DFT results

At the r2SCAN+rVV10 level, a slab model of the orthorhombic Pca21 ZrO$_2$ (001) surface (free-standing, 6 cation layers) (P$_s$ along c, 1 × (Cl⁻ on the + face, H⁺ on the − face) adsorbed per cell of area 27 Å²) (remark: not checked against measurements) shows an effective coordination number in cation layer 1 (counted from the polarization's positive face) of 5.5, an effective coordination number in cation layer 2 (counted from the polarization's positive face) of 7.1, an effective coordination number in cation layer 3 (counted from the polarization's positive face) of 6.8, an effective coordination number in cation layer 4 (counted from the polarization's positive face) of 6.8, an effective coordination number in cation layer 5 (counted from the polarization's positive face) of 6.6 and an effective coordination number in cation layer 6 (counted from the polarization's positive face) of 5.7. At the r2SCAN+rVV10 level, a freestanding (001)-oriented monoclinic HfO$_2$ (P21/c) thin film with a thickness of 4 cation layers (after in-plane lattice relaxation, areas referred to the as-cut slab, bare surfaces) (remark: not checked against measurements; the film left that phase as it relaxed, and what it became depends on the search) shows an effective coordination number in cation layer 1 (counted from the surface, mean of both faces) of 5.1 and an effective coordination number in cation layer 2 (counted from the surface, mean of both faces) of 6.2. According to r2SCAN+rVV10, a slab model of the tetragonal Hf$_{0.5}$Zr$_{0.5}$O$_2$ (100) surface (P42/nmc, free-standing, 4 cation layers) (indices based on a 3.6 × 3.6 × 5.2 Å unit cell, layered Hf/Zr ordering, bare surfaces) (remark: not checked against measurements; the film left that phase as it relaxed, and what it became depends on the search) has an effective coordination number in cation layer 1 (counted from the surface, mean of both faces) of 5.6 and an effective coordination number in cation layer 2 (counted from the surface, mean of both faces) of 6.45.